Simulation summary

When a tetragonal In$_{5}$Ni$_{2}$Zr(100) slab (space group I4/mmm) (t$_{film}$ = 10.8 Å) is calculated with DFT (LDA), the work function φ is 4.27 eV.

We ran HSE12s on a monoclinic Au$_{5}$Hf(100) slab (space group C2/m) (t$_{film}$ = 8.8 Å) (remark: doubtful: it includes the strain energy of another functional's geometry) and found that its E$_{surf}$ is 1.09 J m⁻².

When a neutral C vacancy ($\mathrm{V_{C}}$) (site 3 of 3) in monoclinic Ti$_{6}$C$_{5}$O (space group C2/m) (36 atoms per supercell) is calculated with DFT-PBEsol, the electronic DOS in a window of about ±0.4 eV centered on the Fermi energy is 0.272 states/eV per atom.

When NaAgF2 (space group C2/m) is calculated with SevenNet-l3i5 (machine-learned potential), the G$_{VRH}$ is 7.58 GPa, the E$_{VRH}$ is 21.28 GPa, the VRH Poisson's ratio is 0.404, the speed of sound (longitudinal, polycrystalline) is 3.301 km s⁻¹, the S-wave velocity of the polycrystalline material is 1.325 km s⁻¹ and the Debye characteristic temperature from elastic data is 176.5 K.

When rhombohedral MoTi$_{3}$C$_{3}$N (space group R3m) is calculated with PET-OMat-S (machine-learned potential), the formation energy is -0.92 eV per atom.

We ran DFT-PBEsol on monoclinic Ta$_{2}$BaSe$_{6}$ (space group C2/m) and found that its cell volume per atom is 29.8 Å³ per atom.

When a tetragonal Cd$_{3}$Mg$_{2}$Se$_{2}$Te$_{3}$(100) slab (space group I-4m2) (t$_{film}$ = 8.9 Å) is calculated with DFT (r2SCAN), the E$_{surf}$ is 0.34 J m⁻².

When OsSbTe (space group P21/c) is calculated with hybrid DFT (HSE06), the calculated band gap is 1.42 eV.